Simulation summary

MoO3-II [P21/m]; optB88-vdW (remark: doubtful: it includes the strain energy of another functional's geometry); formation energy: -2.2 eV/atom; vs measured: MoO3 (orthorhombic MoO3 type, Pnma): formation enthalpy = -180.3 kcal/mol (298 K)
RuNbO4 [Cmmm], shear strain of +1.5% between the [001] and [010] directions; r2SCAN; net magnetic moment: 0.2 μB/atom
HfTi3Si8 [Amm2]; r2SCAN; volume: 15 Å³/atom
Cs2AgSbCl6 [P4/mmm], P4/mmm-ordered, unlike-pair fraction 33%; PBEsol+D3 (remark: doubtful: it includes the strain energy of another functional's geometry); energy relative to the Fm-3m order: 63.05 meV/atom
SiC [P63/mmc]; r2SCAN; density of states within about 0.2 eV of the Fermi level: 0.084 states/eV per atom; energy relative to the Cm structure: 556.5 meV/atom
AlBN2 [P3m1]; PBEsol; calculated smallest direct gap: 4.240 eV
Sr2HfGeO6 [Fm-3m]; revTPSS; mean electron effective mass: 0.36 m_e
Hf2ZrTiS8 [P2/m]; r2SCAN+rVV10; lowest optical phonon at the zone centre (negative if imaginary): 36.18 cm⁻¹